Sc2MgS4 thiospinel was studied in r²SCAN, where its net spin moment equals 0.00 μB per atom.
Within PBE, hexagonal Be2Os [P6_3/mmc, hexagonal] is found to have a net spin moment of 0.00 μB per atom.
tetragonal SrGe2 [I4_1/amd, tetragonal] was studied in r²SCAN, where its net spin moment equals 0.00 μB per atom.
Li2SrMg(PO4)2 [P-3] was studied in r²SCAN, where its net spin moment equals 0.00 μB per atom.
Within r²SCAN, Na4CoO3 [Cc] is found to have a net spin moment of 0.00 μB per atom.
Within r²SCAN, rhombohedral ZrCe4O10 [R-3m, rhombohedral] is found to have a net spin moment of 0.00 μB per atom.
Within r²SCAN+rVV10, Mn2NiBe [Pmma] is found to have a net spin moment of 0.00 μB per atom.
Within r²SCAN, hexagonal Bi3Hf2Lu3 [P6_3/mcm, hexagonal] is found to have a net spin moment of 0.00 μB per atom.